DFT results

GeH4 + HN(CH3)2 → GeH3N(CH3)2 + H2 (gas-phase protonolysis); PBE0-D3(BJ)//ωB97X-D3(BJ); reaction enthalpy at 298 K 14.6 kJ/mol
gas-phase oxidative addition of CH3CH2I at Ir(C2H4)(acac) to form Ir(C2H4)(C2H5)(acac)I, acac: acetylacetonate; PBE0-D3(BJ)//ωB97X-D3(BJ) (remark: the same calculation in ωB97M-V missed its lab check on transition metals' reaction enthalpies); reaction enthalpy at 298 K -222.1 kJ/mol
reaction RuCl4(g) + SiHCl3(g) → Ru(SiCl3)Cl3(g) + HCl(g); PW6B95-D3(BJ)//ωB97X-D3(BJ) (remark: not checked against measurements; a ground state's spin is unsure); reaction enthalpy at 298 K -46.5 kJ/mol
abstraction SiH(CH3)3(g) + NH2(g) → SiH(CH2)(CH3)2(g) + NH3(g); r²SCAN-D4//ωB97X-D3(BJ); reaction enthalpy at 298 K -25.0 kJ/mol